Calculated properties

proton-transfer transition state of the gas-phase ligand exchange RhCl3 + CH3C(O)OH → Rh(CH3C(O)O)Cl2 + HCl, singlet PES by ωB97X-D3(BJ) -> length of the breaking Rh–Cl bond 2.45 angstrom, bond order (Mayer) of the Rh–Cl bond undergoing cleavage 0.50, length of the breaking H–O bond 1.42 angstrom, bond order (Mayer) of the H–O bond undergoing cleavage 0.22, forming Rh–O bond length 1.94 angstrom, Mayer bond index for the forming Rh-O bond 0.85
amorphous In-Ga-Zn oxide (In:Ga:Zn = 1:4:1), Ga atom (bonded to 4 O at 1.78 to 1.93 Å), defect-free, quenched sample 5 by r²SCAN with semicore states (remark: such values missed their lab check; a learned potential made the glass) -> ⁷¹Ga QCC (C_Q) -26.3 MHz
α-cristobalite SiO2(101) with 4.9 single silanols per nm², Si atom (in H5O3Si2; bonded to H, O and Si, and to O of the surface) of the adsorbed product of the step O-SiH2(SiH3)* + O3 → O-SiH(SiH3)(OOOH)* (earlier: Si3H8 binds at O-H and loses SiH3 as SiH4), coverage 0.61 per nm² by HSE06 ΔSCF on r²SCAN+rVV10 geometries (remark: not checked against measurements; the product may have lower forms) -> core-level Si 2p3/2 binding-energy shift (relative to Si bonded to 2 H and 2 Si in gaseous Si3H8) 1.19 eV
HCl/Si-terminated NiSi2(111) with an Cl precoverage of 9.5 nm⁻², in-plane cell area 1.15 nm² by RPBE//rev-vdW-DF2 (remark: the same calculation in rev-vdW-DF2 missed its lab check on clean surfaces; the surface itself rearranges) -> binding energy to the surface (negative if bound) 0.03 eV, change in adsorption energy relative to the clean surface (positive = weaker binding) 0.02 eV
polar orthorhombic (Pca21) Hf0.5Zr0.5O2 with Tm on 12.5% of the cation sites and compensating vacancies on 3.12% of the O sites, stress-free, one quasi-random Hf14Zr14Tm4O62 cell, single domain, axis 1 the long one and 3 along the polarization as counted from fluorite by HSE (remark: not checked against measurements; functionals disagree widely) -> piezoelectric modulus e33 -0.42 C m⁻²
pristine Mo(110) after an uptake of 7.2 S atoms nm⁻², recoil ejection of MoS from the surface, collective kick of the MoS unit (shared ligands in) along the surface normal, outward, 10 Mo–Mo, 1 Mo–S and 3 S–Mo bonds to the surface, Mo at −1.72 Å relative to the highest atom, 0.84 nm² cell, 0 K, one 11.58 eV trajectory by r²SCAN molecular dynamics -> MoS height at 13.98 fs relative to its initial position 0.560 angstrom, MoS height at 27.99 fs relative to its initial position 1.06 angstrom, MoS height at 43.03 fs relative to its initial position 1.53 angstrom, MoS height at 60.42 fs relative to its initial position 2.01 angstrom, MoS height at 84.27 fs relative to its initial position 2.58 angstrom, MoS height at 108.74 fs relative to its initial position 3.08 angstrom
Al(N(CH3)2)2Cl adsorbed on Al/Cu-terminated θ-CuAl2(101) by detailed balance with unit sticking on rev-vdW-DF2 (remark: this method missed its lab check on binding energies) -> log10 k_des (s⁻¹) at 200 °C -5.8, log10 k_des (s⁻¹) at 300 °C -1.4, log10 k_des (s⁻¹) at 400 °C 1.7
clean (10-10) surface of AlN, surface Al atom (bonded to 3 N, and to F of the adsorbate; 0.1 Å above the adsorbate-free surface's top heavy atom) beside reacted hexafluoroacetylacetone (enol) (split into C5H2F5O2 (on Al and N) and F (on Al)), adsorbate coverage of 1.08 per nm² by r²SCAN ΔSCF on r²SCAN+rVV10 geometries (remark: its lab check passed, but had no case like this; its calibration, in a metal, may not carry over; other products may be lower) -> Al 2p3/2 binding energy (referenced to the vacuum level of the adsorbate-free surface, calibrated to one measured line) 77.47 eV
titanium silicide TiSi2 in Cmcm, S at a vacancy trap on the Si sublattice, lowest-energy Si site, S coordinated by 8 Si and 4 Ti by r²SCAN+rVV10 on rescaled r²SCAN geometries (remark: not checked against measurements; includes the vacancy's move to another kind of site) -> Eb of interstitial S to the vacancy (no ZPE, Eb > 0 for attraction) 4.83 eV, energy released when the vacancy captures an interstitial S atom (positive if exothermic, with r²SCAN zero-point correction) 4.86 eV
reaction of BCl3 with HBr to form BBrCl2 and HCl in the gas phase by ωB97X-D3(BJ) -> distance between the B and Cl atoms of the reacting bond in the first reactant 1.74 angstrom, Mayer bond order of the first reactant's reacting boron–chlorine bond 1.33, B partial charge in the first reactant (Hirshfeld scheme) 0.16 e, H–Br bond length (reacting bond, second reactant) 1.42 angstrom, H-Br Mayer BO (reacting bond, reactant 2) 0.99
hafnium zirconium oxide HfZrO4 in Pc, aluminum incorporated on the hafnium sublattice next to carbon incorporated on the oxygen sublattice (Al_Hf–C_O), polar orthorhombic phase, Hf and Zr in alternate (001) planes, charge 0, spin 1/2, on the O site with 2 Hf and 1 Zr at a mean 2.11 Å, about C1 symmetry, nucleus: Al with 3 O at 1.77 to 1.85 Å and 1 C at 1.93 Å, part of the defect, 1.93 Å from the atom with the most spin by HSE (remark: the isotropic part lacks core polarization) -> isotropic ²⁷Al HFCC -48.6 MHz, ²⁷Al anisotropic hyperfine constant b (A∥ = a + 2b) 1.85 MHz
otherwise clean GaAs(110) surface, reaction PH3(g) + Cl* → PH2* + HCl(g) (exchange with a surface group; the molecule's H atom bonds to the surface group's Cl atom, and the rest of the molecule stays on the surface) at a surface Ga atom, H on an adjacent As, 1.35 nm² surface cell by HSE06-D3(BJ)//r²SCAN+rVV10 (remark: not checked against measurements) -> adsorption energy before reaction (negative if bound) -1.20 eV, ΔE_rxn from the separated reactants to the separated products 0.94 eV, ΔE_rxn from the separated reactants to the adsorbed products, prior to desorption 0.51 eV, product desorption energy 0.42 eV
a (001) superlattice of anatase TiO2 and SiO2, 1 and 1 cation planes in turn, stress-free, space group I-4m2, the ideal anatase cell's axes a ≤ b by DFT-LDA (remark: the same calculation in r2SCAN+rVV10 missed its lab check) -> relative contribution of the soft mode to the lattice dielectric constant along a 0.43, b-axis soft-mode contribution normalized to the b-axis ionic dielectric constant 0.43
a-InGaO (In:Ga = 1:2), O atom (bonded to 1 In and 2 Ga; 2.91 Å from the defect) at an O vacancy holding one H (charge -1; as H on metal; the missing O was bonded to 1 In and 3 Ga; nearest metals Ga at 1.7 Å, Ga at 1.9 Å, Ga at 2.2 Å, In at 2.5 Å and Ga at 3.4 Å) by LAK on r²SCAN geometries (remark: such values missed their lab check; a learned potential made the glass; it may ionize in a larger cell; metals trap two of the electrons, and in HSE06 such forms are almost never as stable as charge +1; the sign means little, as η is near 1) -> nuclear quadrupole coupling constant C_Q of ¹⁷O 4.44 MHz
transition state of oxygen in-diffusion at the (0001) surface of ruthenium, O coverage 10.5 nm⁻² (6 per cell), least strongly bound atom between its lowest-energy surface and subsurface (depth ≤ 2.15 Å) sites, others stay on the surface by rev-vdW-DF2 -> max. host atom displacement (combined effect of all O in the cell) 1.38 angstrom, lattice distortion energy of the host per cell, induced by all O atoms together 3.61 eV
YAG (Al5Y3O12), nickel incorporated on the yttrium sublattice (Ni_Y) by HSE (remark: this charge state isn't settled) -> d_min(Ni–O), q = +4 1.84 angstrom, nickel displacement from the lattice site in the +4 charge state 0.65 angstrom